Simulation summary

gaseous SbHI, name: hydridoiodoantimony
functional: ωB97M-V//ωB97X-D3(BJ)
remark: not checked against measurements
EA_ad: 1.80 eV

the gas-phase dissociation ZnMe(NHMe) → ZnMe + NHMe
functional: B2GP-PLYP-D3(BJ)//ωB97X-D3(BJ)
remark: not checked against measurements
bond dissociation energy D_0: 3.24 eV

single Au atom on free-standing monolayer 1H-WSe2 with a V_WSe3 vacancy complex (one W and three neighbouring Se, cut from the upper face)
functional: RPBE on r2SCAN+rVV10 geometries
remark: the same calculation in r2SCAN+rVV10 missed its lab check
binding strength at the deepest site, measured from the isolated atom (positive if bound): 2.34 eV
transition-state energy for penetration relative to the free atom: -1.97 eV
relative energy of the deepest site (zero: adatom on pristine sheet): -2.09 eV
energy relative to an adatom on the pristine sheet at the transition state for passing through: -1.72 eV

fcc Ir (Fm-3m), Be on Ir's site
functional: RPBE
remark: the same calculation in PBEsol missed its lab check
trace of the relaxation volume tensor: -3.9 Å³
strain derivative of the formation energy under tensile biaxial strain in the (111) plane: 121 meV/%
strain derivative of the defect formation energy under uniaxial tension along [100]: 36 meV/%

gas-phase reaction AlBr → Al + Br
functional: r2SCAN-D4//PBE0-D3(BJ)
remark: not checked against measurements
DH_298 (bond dissociation enthalpy): 435.9 kJ mol⁻¹

polar o-phase (Pca21) HfO2 containing uncompensated O vacancies at a site concentration of 1.56%, stress-free, Hf32O63 cell, uniform polarization reversal with the polar and spacer layers swapping roles
functional: PBEsol
remark: the same calculation in r2SCAN+rVV10 missed its lab check; another path to the same state is lower; real films switch at far lower fields
intrinsic coercive field from the maximum slope of the switching path, forward: 17.7 MV/cm
theoretical intrinsic coercivity from the steepest slope of the polarization-reversal path, backward: 17.0 MV/cm

HfO2 in the tetragonal P42/nmc phase with 3.12% anion-site N substitution and compensating vacancies on 1.56% of the O sites, clamped to the polar phase's (001) plane at +2% biaxial strain, in its own lowest orientation, Hf32O61N2 cell
functional: LDA
remark: the same calculation in r2SCAN+rVV10 missed its lab check; the tetragonal cell is distorted, and is tetragonal only on average
direction-averaged clamped-strain static permittivity: 30.6
out-of-plane static permittivity at fixed strain, fourfold axis in plane: 33.2
minimum principal static dielectric constant (clamped, constant strain): 20.6
intermediate principal static dielectric constant at constant strain: 30.7
largest principal static dielectric constant at fixed strain: 40.5

cubic diamond (C), H_i defect, charge 0, spin 1/2, about D3d symmetry, nucleus: C with 4 C at 1.52 to 1.54 Å, 3.68 Å from the atom with the most spin, mean of 6 alike
functional: HSE06
carbon-13 contact hyperfine coupling: 8.44 MHz
axial component b of the carbon-13 hyperfine tensor (A∥ = a + 2b): 0.84 MHz
integrated spin magnetization in the atom's Voronoi volume: 0.007 electrons
l = 0 projected spin population in the atom's PAW sphere: 0.001 electrons
PAW-sphere p spin population of the atom: 0.003 electrons

slab model of the orthorhombic Pca21 HfO2 (100) surface (free-standing, 8 cation layers), polar axis c, bare
functional: r2SCAN+rVV10
remark: not checked against measurements
mean metal–ligand bond distance ⟨d⟩ in metal layer 1 numbered from the surface and averaged over the two faces: 2.047 angstrom
mean metal–ligand bond distance ⟨d⟩ in metal layer 2 numbered from the surface and averaged over the two faces: 2.110 angstrom
mean metal–ligand bond distance ⟨d⟩ in metal layer 3 numbered from the surface and averaged over the two faces: 2.124 angstrom
mean metal–ligand bond distance ⟨d⟩ in metal layer 4 numbered from the surface and averaged over the two faces: 2.128 angstrom

α-cristobalite SiO2(101) (Si-H coverage 4.9 nm⁻²), reaction Si-H* + MoOCl4 → Si-(MoOCl4·H)*, 1.63 nm² cell, gas at 10 Pa
functional: transition-state theory on r2SCAN+rVV10
remark: this method missed its lab check on sticking probabilities; the product can fall back, so it assumes a further step that takes 1 s; with estimated vibrations
log10 of the site-normalised net rate (s⁻¹) at 150 °C, parallel reactions not considered: -10.8
log10 of the site-normalised net rate (s⁻¹) at 250 °C, parallel reactions not considered: -9.2
log10 of the site-normalised net rate (s⁻¹) at 350 °C, parallel reactions not considered: -9.7
log10 of the site-normalised net rate (s⁻¹) at 450 °C, parallel reactions not considered: -10.3

Si0.5Ge0.5(100)-(2×1):H with one H per dimer atom, O atom (in CO; bonded to C) of reacted CO (inserted into a surface Ge-Si bond), coverage 0.82 per nm²
functional: HSE06 ΔSCF on r2SCAN+rVV10 geometries
remark: one random arrangement of the alloy; other products may be lower; less sure, as electrons probably drifted into a level that the hole pulls down
O 1s binding energy (referenced to the vacuum level of the adsorbate-free surface, calibrated to one measured line): 535.61 eV

a-In–Ga–Zn–O with cation ratio In:Ga:Zn = 5:1:6, O atom (bonded to 1 In, 1 Ga and 1 Zn; 3.86 Å from the defect) at an O vacancy (charge +2; the missing O was bonded to 2 In and 1 Ga; nearest metals In at 2.2 Å, Ga at 2.5 Å, Zn at 3.2 Å, Zn at 3.3 Å and In at 3.3 Å)
functional: r2SCAN
remark: such values missed their lab check; a learned potential made the glass; includes a lasting rearrangement of the glass
C_Q (e²qQ/h) of ¹⁷O: -4.87 MHz
EFG tensor asymmetry: 0.84